{"formula": "the reaction SiH3Cl* → SiH3* + Cl* on Si-terminated NbSi2(10-12)", "xc": "rev-vdW-DF2", "Si-Cl bond length in the transition state (breaking bond) [Å]": 2.53, "imaginary frequency of the transition state (magnitude, rigid slab) [cm^-1]": 115, "net Bader charge of the adsorbate at the transition state [e]": -0.86, "ΔE_ZPE‡ for the forward reaction [eV]": -0.02}
{"formula": "first transition structure for scission of the Si-O bond of Si(OH)3-OSiH3, a molecular model of SiO2, by the F⁻ ion in water", "case": "3 further explicit waters, etchant at 1 mol/L, associative path; at this point: Si-F forms", "xc": "ωB97M-V/SMD//B3LYP-D4", "Si-O Wiberg bond order (bond to the leaving group)": 0.62, "IAO charge on the central Si atom [e]": 1.90, "IAO atomic charge on the departing O atom [e]": -1.04, "Wiberg bond index (WBI) for the incipient Si–F bond": 0.23}
{"formula": "the aqueous cleavage of the Ti-N bond of Ti(NH2)3-NHTi(NH2)3 (a cluster model of a nitrogen-rich nitride of Ti) by H3PO4", "case": "3 further explicit waters, etchant at 1 mol/L, a path on which the metal first binds the new group", "xc": "ωB97M-V/SMD//B3LYP-D4", "remark": "this method missed its lab check; no saddle was found, so a constrained structure stands in for it; includes the metal's uptake of water; the metal may hold too few waters; forms with a further bridge, which can be much lower, were left out", "relative free energy of TS2 at 25 °C (Ti-N cleavage, separated reactants taken as zero) [kJ mol⁻¹]": -392.7}
{"formula": "the gas-phase dissociation Si(nPr)(OMe)⁻ → Si(nPr)⁻ + OCH3", "xc": "ωB97M-V//ωB97X-D3(BJ)", "remark": "not checked against measurements", "0 K dissociation energy [eV]": 4.01}
{"formula": "wurtzite-type AlN substituted with zinc on 12.5% of the cation sites and compensating nitrogen vacancies on 4.17% of the nitrogen sites", "case": "stress-free, one quasi-random Al42Zn6N46 cell", "xc": "HSE06", "ε⊥(0) relative to c at fixed strain": 7.82, "c-axis static dielectric constant, strain-clamped": 9.37}
{"formula": "Zr at the Σ7 (321)[-111] symmetric tilt grain boundary in bcc Mo", "case": "substituting for Mo 0.8 Å from the boundary plane, one solute atom per 0.93 nm²", "xc": "r2SCAN", "remark": "this method missed its lab check", "E_seg relative to a substitutional site in bulk Mo (negative if bound) [eV]": -0.20}
{"formula": "pristine (111) facet of Cu", "case": "ordered monolayer of the thiol C6H6S (R-SH → RS* + ½ H2, R = phenyl), 5.21 molecules per nm², 2 per cell", "xc": "rev-vdW-DF2", "remark": "not checked against measurements", "work function Φ of the uncoated substrate [eV]": 5.08}
{"formula": "WSi2 film grown by thermal ALD from successive WCl5, SiCl4 and H2 exposures, in that order, on Si-terminated tetragonal-phase WSi2(112)", "case": "doses: 10 Pa for 2 s then 100 Pa for 10 s then 100 Pa for 10 s, with 5 s purges", "xc": "a mean-field microkinetic model on RPBE//rev-vdW-DF2 (worse than guessing on published processes)", "remark": "this model missed its lab check; some by-products' volatility is assumed; saturation is unsure, as dense layers rebuild the surface; no growth of WSi2; that may be false, as this functional puts deposition too far uphill", "net number of Si atoms deposited per unit area per cycle at 300 °C [atoms/nm²]": -0.12, "net number of W atoms deposited per unit area per cycle at 300 °C [atoms/nm²]": -0.057}
{"formula": "gaseous HfCl3(NiPr2)⁻", "case": "doublet, anion of: trichloro(diisopropylamido)hafnium", "xc": "ωB97X-D3(BJ)", "Hirshfeld spin population on the diisopropylamido ligand": 0.10}
{"formula": "amorphous In-Ga-Zn oxide (In:Ga:Zn = 1:2:1)", "case": "In atom (bonded to 5 O and 1 H; to 5 O without the defect; 2.01 Å from the defect) at an O vacancy holding two H (charge +2; as one H on metal and a hydroxyl; the missing O was bonded to 1 In, 2 Ga and 1 Zn; nearest metals Ga at 1.7 Å, Ga at 2.2 Å, In at 2.4 Å, Zn at 2.5 Å and Zn at 3.6 Å)", "xc": "HSE06 on r2SCAN geometries", "remark": "such values missed their lab check, which had only other elements; a learned potential made the glass", "quadrupole coupling constant C_Q of ¹¹⁵In [MHz]": -287}
{"formula": "one Pd atom on a free-standing trigonal-prismatic (1H) MoS2 monolayer missing two adjacent S atoms from its upper face", "xc": "r2SCAN+rVV10", "remark": "not checked against measurements", "penetration barrier from above, relative to the landing site [eV]": 4.58, "Ea for penetration of the sheet from below, from the landing site [eV]": 2.87}
{"formula": "surface reaction Rh(CH2CHCH)(CO)2(a) → Rh(CO)2(a) + CH2CHCH(a) on Si-terminated MnP-structured RhSi(011) (axes b < a < c)", "xc": "RPBE//rev-vdW-DF2", "Ea from the adsorbed reactant [eV]": 0.00}